Computed values

- Ca4IrO6 in R-3c, Rh substituting for Ir, 1 in 4: r2SCANh (remark: doubtful: the cell isn't fully relaxed) theoretical max. energy gap near E<sub>F</sub> 2.798 eV, theoretical gap between the highest occupied and lowest unoccupied levels 0.207 eV, cell spin magnetic moment 4 Bohr magnetons, largest atomic spin magnetic moment 0.868 Bohr magnetons
- Fr<sub>3</sub>Cu<sub>3</sub>As<sub>2</sub> in R-3m: DFT (r2SCAN) theoretical max. energy gap near E<sub>F</sub> 1.453 eV, theoretical gap between the highest occupied and lowest unoccupied levels 1.453 eV
- CdI2-type SiS<sub>2</sub> in P-3m1: r2SCAN+D3(BJ) theoretical max. energy gap near E<sub>F</sub> 1.732 eV, theoretical gap between the highest occupied and lowest unoccupied levels 1.732 eV
- K<sub>2</sub>FeC<sub>4</sub>O<sub>4</sub> in Fddd: hybrid DFT (HSE06) theoretical max. energy gap near E<sub>F</sub> 4.670 eV, theoretical gap between the highest occupied and lowest unoccupied levels 4.670 eV